DFT results

| compound | symmetry | method | magnetic moment per atom [μB per atom] |
|---|---|---|---|
| Mg₁₅Ti₂O₁₄NF₄ | P3̄m1 | DFT (r2SCAN) | 0.00 |
| Pt3Ga2 | R-3c | DFT-PBEsol | 0.00 |
| SnBi₂Sb₂ | P3̄m1 | DFT (r2SCAN) | 0.00 |
| ScTaO₄ | I4̄m2 | DFT (r2SCAN) | 0.00 |
| Al₂BiP | I4̄2d | DFT (r2SCAN) | 0.00 |
| Ag6Sn3Ge4Si3P12 | R3 | r2SCAN+rVV10 | 0.00 |
| Ta₁₆CuGa₇C₄ | R3m | DFT (r2SCAN) | 0.00 |
| SnGeSbP | P4mm | rev-vdW-DF2 | 0.00 |
| VMnFeSi | F4̄3m | DFT (r2SCAN) | 0.00 |
| Ti₂VTc | Fm3̄m | DFT (r2SCAN) | 0.00 |
| r-BN | - | DFT (r2SCAN) | 0.00 |
| Ca₃Y₂C₁₀ | C2/m | DFT (r2SCAN) | 0.00 |
| ZnIn₃SnP₅ | C222 | DFT (r2SCAN) | 0.00 |
| MgCd₅Si₆P₁₂ | Pc | HSEsol | 0.00 |
| AgSi₂P₃ | Cmc2₁ | HSE06+D3 | 0.00 |
| Pb7Sb2F20 | C2/m | r2SCAN+rVV10 | 0.00 |